Calculated properties

Calculations on Pca2_1 ZrO2:Ce (12.5% of cation sites) with the dopants placed in successive adjacent cation planes perpendicular to the polar phase's c axis (stress-free, Zr28Ce4O64 cell) with PBEsol yield a lattice constant a of 5.288 Å, a b-axis lattice constant of 5.107 Å and a lattice parameter c of 5.125 Å.
With scalar-relativistic Hartree-Fock, we obtain for a pair of neutral Ge and Au atoms in vacuum (lowest electronic state found, relative to the separate atoms) (remark: not checked against measurements) a pair interaction energy at an interatomic distance of 0.8 Å of 529.9 eV, a pair interaction energy at an interatomic distance of 0.9 Å of 328.7 eV, a pair interaction energy at an interatomic distance of 1 Å of 207.9 eV, a pair interaction energy at an interatomic distance of 1.1 Å of 130.5 eV, a pair interaction energy at an interatomic distance of 1.2 Å of 81.94 eV and a pair interaction energy at an interatomic distance of 1.3 Å of 51.59 eV.
Calculations on the Shockley partial of 90° character in cubic zinc telluride (space group F-43m) (Burgers vector 1/6⟨112⟩, line along ⟨110⟩, glide plane (111), core structure: glide set, unreconstructed, dipole array with cores 20 Å apart) with dielectric-dependent r²SCAN hybrid on r²SCAN geometries (remark: not checked against measurements) yield a total energy per unit length of dislocation line, E_core + E_el + E_SF, Te/Zn core average of 0.456 eV/Å.
Calculations on a shorted PbTiO3 FeCAP (P4mm phase, (001) orientation) with SrO-terminated SrRuO3(001) on both sides (17 cation planes thick, ending in TiO2, cubic perovskite SrRuO3 strained to fit the film, abrupt single-domain model, with Al in place of all the outermost cations at its top interface, polarized toward the top interface, planes counted from the interface that the polarization points away from) with r²SCAN+rVV10 (remark: not checked against measurements) yield a polar cation–anion offset (out of plane, cation plane no. 13) of 0.29 Å, a polar cation–anion offset (out of plane, cation plane no. 14) of 0.37 Å, a polar cation–anion offset (out of plane, cation plane no. 15) of 0.29 Å, a polar cation–anion offset (out of plane, cation plane no. 16) of 0.33 Å and a polar cation–anion offset (out of plane, cation plane no. 17) of 0.04 Å.
With ωB97M-V/SMD//B3LYP-D4, we obtain for the Si-H oxidation step for SiGeSn in aqueous PAA (peracetic acid) modeled with the Si(SiH3)(SnH3)(OH)-H cluster (3 further explicit waters, etchant at 1 mol/L, multistep oxidation) (remark: this method missed its lab check) a G(reactant complex) − G(separated reactants) at 25 °C of 15.3 kJ/mol, a Gibbs free energy of the first transition state (Si-O bond formation and 2 H transfers) relative to the separated reactants at 25 °C of 65.6 kJ/mol, a relative Gibbs energy of the intermediate adduct (25 °C, separated reactants taken as zero) of 63.3 kJ/mol, a Gibbs energy at 25 °C of the second activated complex (formation of H–O, scission of Si–H and O–O, transfer of hydrogen) taking the separated reactants as zero of 115.4 kJ/mol and a ΔG of the product complex vs. separated reactants (25 °C) of -420.7 kJ/mol.
With RPBE on r²SCAN geometries, we obtain for Al migration by the interstitial mechanism in ZrB2 (space group P6/mmm) (remark: not checked against measurements) an E_int − E_min, with E_int for the true interstitial and E_min for the lowest-energy form, on a host site of 3.64 eV.
Calculations on the reaction Si2H6(g) → Si2H5* + H* (dissociative adsorption) at the two atoms of one dimer (bare Si and bare Si) on biaxially strained (−1.5%) clean Si(001)-(2×1) (2.29 nm² cell) with r²SCAN+rVV10 (remark: not checked against measurements) yield a ΔE_ads before reaction (negative if bound) of -0.63 eV and an energy of the product relative to the separated reactants of -2.51 eV.
Calculations on a surface Hf atom (bonded to 4 O and 2 F, and to O of the adsorbate; 0.9 Å below the adsorbate-free surface's top heavy atom) beside intact adsorbed MoO2Cl2 on fluorinated monoclinic HfO2(001), with 7.6 bridging F per nm² (coverage 0.95 per nm²) with HSE06 ΔSCF on r²SCAN+rVV10 geometries (remark: its lab check passed, but had no case like this; one of several forms of this termination; the surface is metastable, as it has a lower form; partly dissociated, with a bond stretched by over 18%; less sure for a transition metal in a compound) yield a Hf 4f7/2 chemical shift referenced to the substrate's own Hf 4f7/2 line of 0.10 eV.
With HSE06, we obtain for Fe on Si's site in Si2N2O (space group Cmc21) (charge -1, spin 5/2, about C1 symmetry, nucleus: Si with 1 O at 1.63 Å and 3 N at 1.67 to 1.74 Å, 2.98 Å from the atom with the most spin, mean of 2 alike) (remark: the isotropic part lacks core polarization) a Si-29 contact hyperfine constant of -3.00 MHz and a silicon-29 dipolar hyperfine coupling constant (A∥ − A_iso)/2 of -0.57 MHz.
With PBEsol on HSE06 geometries, we obtain for the hydrogen-vacancy pair (H_i–V_N) in wurtzite gallium nitride (space group P6_3mc) (charge +1, spin 1/2, about Cs symmetry, nucleus: Ga with 1 H at 1.79 Å and 3 N at 1.90 to 1.93 Å, 3.43 Å from the atom with the most spin) (remark: this charge is never the stable one; the isotropic part lacks core polarization) an isotropic hyperfine parameter a(⁶⁹Ga) of 70.1 MHz and a ⁶⁹Ga anisotropic hyperfine parameter b (A∥ = a + 2b) of 6.29 MHz.
Calculations on Al(CH3)2F adsorbed on Al-terminated RuAl(100) with optB88-vdW//rev-vdW-DF2 (remark: the same calculation in rev-vdW-DF2 missed its lab check) yield an E_ads (negative if bound) of -1.93 eV and a formation energy w.r.t. Al(s) + CH4(g) + HF(g) + H2(g) of -2.27 eV.
With ωB97M-V/SMD//B3LYP-D4 with no outer waters, we obtain for the aqueous equilibrium [MoO2F4]²⁻ + HF ⇌ [MoOF5(OH)]²⁻ (remark: not checked against measurements, and ωB97M-V/SMD's mean absolute error on binding constants is 8.1 log units) a log K_eq at 25 °C of -12.1 and a standard molar Gibbs energy of reaction at 25 °C of 69.0 kJ/mol.
With ωB97X-D3(BJ), we obtain for gaseous Zr(OMe) (name: methoxozirconium) an energy of zero-point vibrations of 1.129 eV, a smallest harmonic wavenumber of 129 cm-1 and a highest harmonic vibrational frequency of 3134 cm-1.
With harmonic transition-state theory on RPBE//rev-vdW-DF2, we obtain for the reaction CH3N(C)CHCHN(CH2)CH2* → CH2N(CH2)CHCH* + CH3NC* on Ni-terminated δ-Ni2Si(100) (axes b < a < c) a log10(k_f/s⁻¹) at 200 °C of 0.7, a log10(k_f/s⁻¹) at 300 °C of 2.9, a log10(k_f/s⁻¹) at 400 °C of 4.5 and a log10(k_rev/s⁻¹) at 300 °C, per site at unit coverages of -1.5.
With rev-vdW-DF2, we obtain for a (1 0 3) slab of tetragonal titanium trialuminide (space group I4/mmm) (outer planes as cut: Ti/Al/Al/Al at depths of 0.0/0.6/1.1/1.7 Å, axes: 3.8 × 3.8 × 8.6 Å) (remark: not checked against measurements) a work function Φ of 3.54 eV.
With PBEsol on r²SCAN geometries, we obtain for nickel interstitial in hydrogenated silicon nitride glass (SiN:H), 20 at.% hydrogen (charge +1, Fermi level at mid-gap, mean over cells' lowest sites) (remark: not checked against measurements; the glass is a bond-switching model) a formation energy with μ_Ni = E(bulk Ni) of 1.82 eV and an incorporation energy relative to an isolated Ni atom of -3.64 eV.
With PBE0-D3(BJ)//ωB97X-D3(BJ), we obtain for the gas-phase dissociative ionization e⁻ + SiMe2(nBu) → SiMe2 + nBu⁺ (rearranged) + 2 e⁻ (remark: not checked against measurements) a thermochemical threshold at 0 K of 9.70 eV.
With transition-state theory with Eckart tunneling on PBE0-D3(BJ)//ωB97X-D3(BJ), we obtain for the gas-phase protolysis MoO2Cl2 + CH3CH(CH3)OH → MoO2(CH3CH(CH3)O)Cl + HCl (remark: the same calculation in ωB97M-V missed its lab check on rates) a log10 of the high-pressure-limit rate constant (cm³ molecule⁻¹ s⁻¹) at 100 °C of -17.6, a log10 of the high-pressure-limit rate constant (cm³ molecule⁻¹ s⁻¹) at 200 °C of -17.2, a log10 of the high-pressure-limit rate constant (cm³ molecule⁻¹ s⁻¹) at 300 °C of -16.8 and a log10 of the high-pressure-limit rate constant (cm³ molecule⁻¹ s⁻¹) at 400 °C of -16.6.
Calculations on 2H-WS2 (P63/mmc) with V on 12.5% of the W sites (2.3×10²¹ cm⁻³) (bulk layered crystal, periodic array of neutral dopants, at the undoped r2SCAN+rVV10 lattice, no spin-orbit coupling) with LAK on r²SCAN+rVV10 geometries (remark: the same calculation in HSE06 missed its lab check) yield a computed E_g(doped) − E_g(undoped), taken between host-like band edges of -0.149 eV.
With ωB97M-V//ωB97X-D3(BJ), we obtain for the gas-phase dissociative electron attachment e⁻ + SiCl3(OSiH3) → SiCl3 + SiH3O⁻ (remark: not checked against measurements) a thermochemical threshold at 0 K of 2.63 eV.
Calculations on the gas-phase dissociative ionization e⁻ + Mo(cod)(CO)2 → Mo(CO)2 + cod⁺ + 2 e⁻ (cod: 1,5-cyclooctadiene) with PBE0-D3(BJ)//ωB97X-D3(BJ) (remark: not checked against measurements; a ground state's spin is unsure) yield a thermochemical threshold at 0 K of 11.33 eV.
With r²SCAN with HSE06 band edges, we obtain for interstitial Al in HfZrO4 (space group Cmmm) (with the pure elements as reservoirs) (remark: a lower state may be missing; not checked against measurements) a formation energy for E_F in the middle of the band gap of -2.73 eV and a q minimizing the formation energy E_f(q) at E_F = E_g/2 above the VBM of 3 e.
With r²SCAN with semicore states, we obtain for an O atom (bonded to 3 In and 1 Zn at 2.07 to 2.34 Å) in In-Ga-Zn oxide (amorphous, 5:1:3 metal atomic ratio) (defect-free, quenched sample 2) (remark: such values missed their lab check; a learned potential made the glass) a ¹⁷O C_Q of 4.03 MHz.
Calculations on an O atom (bonded to 3 In and 1 Ga; 3.70 Å from the defect) at interstitial H (charge +1; as a hydroxyl; nearest metals In at 2.5 Å, In at 2.6 Å, In at 2.8 Å, In at 2.9 Å and In at 2.9 Å) in In-Ga-Zn oxide (amorphous, 10:1:1 metal atomic ratio) with r2SCAN (remark: such values missed their lab check; a learned potential made the glass; the structure isn't a minimum in HSE06; includes a lasting rearrangement of the glass) yield a ¹⁷O C_Q of -3.68 MHz and an electric-field-gradient (EFG) asymmetry η of 0.37.
With rev-vdW-DF2, we obtain for Al(CH3)I2 adsorbed on Al/Sc-terminated Al3Sc(111) a largest Al-I bond length inside the adsorbate of 2.86 Å.
Calculations on Ge-doped antipolar orthorhombic Pbca Hf0.5Zr0.5O2 with 25% of the cation sites occupied by Ge (stress-free, one quasi-random Hf12Zr12Ge8O64 cell) with r²SCAN+rVV10 (remark: not checked against measurements) yield a computed E_g (counting any defect levels) of 3.67 eV.
With harmonic transition-state theory on RPBE//rev-vdW-DF2, we obtain for the reaction AlHCl2* → AlCl2* + H* on Al-terminated θ-CuAl2(001) a log10(k_f/s⁻¹) at 200 °C of 8.8, a log10(k_f/s⁻¹) at 300 °C of 9.6, a log10(k_f/s⁻¹) at 400 °C of 10.2, a log10(k_rev/s⁻¹) at 300 °C, per site at unit coverages of 10.2 and a log10 of the reaction probability per incident gas molecule at 300 °C of 0.0.
Calculations on NH3 adsorbed on zinc-blende ZnS(110), with one H2S for each top Zn, a third of them split into SH and H (coverage 0.82 per nm², reacted: NH4 (with H from the surface, unbound)) with HSE06-D3//r²SCAN+rVV10 (remark: not checked against measurements; the surface is metastable, as it has a lower form; other products may be lower) yield a reactive chemisorption energy, gas-phase reference (negative = exothermic) of -0.97 eV.
With LAK on r²SCAN geometries, we obtain for an O atom (bonded to 2 In, 1 Ga and 1 Zn; 3.74 Å from the defect) at interstitial H (charge -1; as a hydroxyl; nearest metals Ga at 2.5 Å, Zn at 2.6 Å, Zn at 2.6 Å, In at 2.6 Å and Zn at 2.7 Å) in amorphous In-Ga-Zn oxide (In:Ga:Zn = 1:1:4) (remark: such values missed their lab check; a learned potential made the glass; it may ionize in a larger cell; metals trap two of the electrons, and in HSE06 such forms are almost never as stable as charge +1) a ¹⁷O C_Q of 1.86 MHz.
With r2SCAN, we obtain for Rh6Sn4B (space group P63/mmc) (r2SCAN structure) a ballistic conductance per unit area across the (0001) plane of 0.290 ×10¹⁵ S/m², a ballistic conductance per unit area across the (10-10) plane of 0.176 ×10¹⁵ S/m², a ballistic conductance per unit area across the (11-20) plane of 0.177 ×10¹⁵ S/m² and a ballistic conductance per unit area across the (10-11) plane of 0.188 ×10¹⁵ S/m².
Calculations on V_O + 2F near the interface of a-Al2O3 on bixbyite In2O3(001) (5.2 Å into the amorphous Al2O3 from interface 1) with HISS (remark: one site in one model; shallow levels aren't counted) yield a charge state stable throughout the bixbyite In2O3 bandgap of 0.00 e.
Calculations on an Mo atom dissolved interstitially in amorphous HfAl2O5 (charge 0, mean over cells) with DD-PBE0 on r²SCAN geometries (remark: not checked against measurements; a learned potential made the glass; a saddle is unconfirmed; a lower path may be missing) yield a barrier for 10 Å migration out of its deepest site of 3.39 eV.